1. MgBi2O6 (P4_2/mnm), under biaxial strain of +1% in the (001) plane: DFT (PBEsol) strain energy 1.608 meV atom⁻¹, average in-plane normal stress (+ tensile, − compressive) 1.985 GPa
2. Sn2OBr2 (C2/m): M08-HX calculated band gap 5.0 eV
3. Ga6AlSb7 (I-4m2): HSE06 hybrid DFT calculated minimum direct band gap 0.871 eV
4. V2Ag3Zn (P4/mmm), cell parameters taken from V2Pt3Zn: r2SCAN+rVV10 calculated band gap 0.0 eV
5. Tl2BaSn2Te4 (C2/m), -3% uniaxial deformation along [010]: DFT (PBEsol) minimum optical phonon frequency ω_min at the Γ point (imaginary modes negative) 23.81 cm-1
6. hexagonal diamond Sn (P6_3/mmc), under biaxial strain of -1.5% in the (0001) plane, other dimensions fixed: DFT (PBEsol) density of states within about 0.2 eV of the Fermi energy 0.057 states/eV per atom, strain energy 6.314 meV atom⁻¹, average in-plane normal stress (+ tensile, − compressive) -1.704 GPa
7. LaLuScCd3 (I4/mmm), cell parameters taken from LaLuScAg3: r2SCAN meta-GGA minimum optical phonon frequency ω_min at the Γ point (imaginary modes negative) 28.16 cm-1
8. CsRb3H4Po4 (Imm2): HSE06 hybrid DFT mean atomic volume 36 A^3/atom
9. Ni2As2O7 (C2/m), pressure: 15 GPa: PET-OMat-S (machine-learned potential) minimum optical phonon frequency ω_min at the Γ point (imaginary modes negative) -139.7 cm-1
10. RbIrF6 (R-3m), cell parameters taken from KIrF6: HSE06 hybrid DFT largest on-site spin moment 1.123 μB
11. ordered HgS0.4Se0.2Te0.4 (R3m): optB86b-vdW calculated band gap 0.0 eV
12. Pt2InZn (Pmmm): HSE06 hybrid DFT density of states within about 0.2 eV of the Fermi energy 0.189 states/eV per atom
13. HfSSe (P3m1), -1.5% biaxial strain in the (0001) plane: evGW@r2SCAN calculated band gap 1.7 eV
14. ordered Sb2Se2Te0.5S0.5 (P2/m): DFT-LDA mean atomic volume 26 A^3/atom
15. Pb6S5Te (C2/m): r2SCAN meta-GGA mean atomic volume 28 A^3/atom
16. Hf4N3O (Cmmm): DFT-LDA mean atomic volume 11 A^3/atom
17. Rh2ZnAl (Fm-3m), +2% [001] uniaxial strain, lateral dimensions fixed: DFT-LDA density of states within about 0.2 eV of the Fermi energy 0.280 states/eV per atom, average electron speed at the Fermi level 7.671 10⁵ m/s, strain energy 5.430 meV atom⁻¹, σ_uniaxial (tensile > 0) 6.499 GPa
18. HfGeO4 (Cmmm): rSCAN hole effective mass (harmonic mean over directions) 1.668 m_0
19. NbRh2Al (P4/mmm): PET-MAD-S 1.6 (machine-learned potential) (remark: without LO-TO splitting) maximum zone-center phonon frequency (no LO-TO splitting) 339 cm-1
20. ordered BeMgSe0.5Te1.5 (R3m): HSE06 hybrid DFT bulk modulus B_0 49 GPa
21. ZrPt2S4Se2 (Cm): rVV10 (remark: doubtful: the cells may differ in a second way, such as a distortion that only some of them made, so their differences needn't come from the stated change) electron effective mass 0.67 m_0
22. Ga2AlAsSe2S (Cm): PBE0-1/3 mean atomic volume 24 A^3/atom
23. HfWCu4 (F-43m): DFT-LDA (remark: doubtful) mean atomic volume 13 A^3/atom
24. CaHgO2 (P6_3/mmc): PET-OMAD-S (machine-learned potential) minimum optical phonon frequency ω_min at the Γ point (imaginary modes negative) 52.18 cm-1, average κ_L at room temperature 12.46 W m⁻¹ K⁻¹, κ_L perpendicular to c at room temperature 11.48 W m⁻¹ K⁻¹, c-axis lattice thermal conductivity at room temperature 14.42 W m⁻¹ K⁻¹, average lattice thermal conductivity of the isotopically pure crystal at room temperature 12.69 W m⁻¹ K⁻¹
25. CsRb2AsF6 (R3): SevenNet-0 (machine-learned potential) c44 11.87 GPa, ν_VRH 0.350, v_L (polycrystal) 3.111 km/s, shear sound speed (polycrystalline) 1.492 km/s, Debye temperature from elastic constants 179.2 K
26. ordered Cd0.2Zn0.8S0.2Te0.8 (Imm2): AM05 (remark: doubtful: it includes the strain energy of another functional's geometry) ΔH_f -0.5 eV atom⁻¹
27. La4O4TeS (Cmmm), under biaxial strain of +0.8% in the (100) plane: DFT (PBEsol) (remark: without LO-TO splitting) maximum zone-center phonon frequency (no LO-TO splitting) 528 cm-1
28. NbTe2 (R3m): r2SCAN+D3(BJ) minimum optical phonon frequency ω_min at the Γ point (imaginary modes negative) 100.8 cm-1
29. TiNbGe2As2 (P4mm): DFT (PBEsol) density of states within about 0.4 eV of the Fermi energy 0.302 states/eV per atom
30. CaMg3O4 (Cmmm): DFT (PBEsol) polycrystalline shear modulus in the Voigt-Reuss-Hill approximation 103.4 GPa, E_VRH 250.6 GPa, ν_VRH 0.211, v_L (polycrystal) 8.967 km/s, shear sound speed (polycrystalline) 5.424 km/s
31. ordered Cd0.25Zn0.75Te (R3m): PBE0 calculated band gap 2.6 eV
32. ordered Mg0.5Hg0.5Te (Pmn2_1), pressure: 1 GPa: r2SCAN meta-GGA mean atomic volume 34 A^3/atom